r²SCAN ΔSCF on r²SCAN+rVV10 geometries run on bare cubic TaN(100), distorted, surface Ta atom (bonded to 5 N, and to O of the adsorbate; level with the adsorbate-free surface's top heavy atom) beside intact adsorbed NO, coverage 0.65 per nm² (remark: its lab check passed, but had no case like this; the thin slab distorts; the surface is metastable, as it has a lower form; the slab is probably too thin, so it may be 0.4 eV off; its calibration, in a metal, may not carry over; a bond of the surface opens) finished: core-level Ta 4f7/2 binding energy (from the Fermi level, calibrated to one measured line) = 24.45 eV
PBEsol ΔSCF on r²SCAN+rVV10 geometries run on bare Ta(110), surface Ta atom (bonded to H and 10 Ta, and to C and Pt of the adsorbate; 0.2 Å above the adsorbate-free surface's top heavy atom) beside reacted Pt(MeCp)Me3 (split into C8H13Pt (on Ta) and CH3 (on Ta)), coverage 0.81 per nm² (remark: its lab check passed, but had no case like this; other products may be lower) finished: core-level Ta 4f7/2 binding energy (from the Fermi level, calibrated to one measured line) = 22.24 eV, core-level Ta 4f7/2 binding-energy shift (relative to the substrate's own line) = 0.67 eV